| compound | space group | system | theory | result |
|---|---|---|---|---|
| B6BaNi12 | R-3m, #166 | - | PBEsol+DMFT at 600 K with a fixed double counting, paramagnetic | DMFT bandgap E_g in the PM phase 0.0 eV; correlation-induced mass enhancement calculated with DMFT 1.3; DMFT Sommerfeld coefficient per mole of formula units 27.4 mJ/(mol K²); largest instantaneous local magnetic moment along one axis from DMFT 1.04 μ_B; largest long-lived local moment along one axis in paramagnetic DMFT 0.1 μ_B |
| SrGdMnO4 | I4mm | double counting: following, kelvin: 600 | PBEsol+DMFT at 600 K, paramagnetic | DMFT bandgap E_g in the PM phase 0.6 eV; largest long-lived local moment along one axis in paramagnetic DMFT 3.8 μ_B; largest instantaneous local magnetic moment along one axis from DMFT 3.92 μ_B |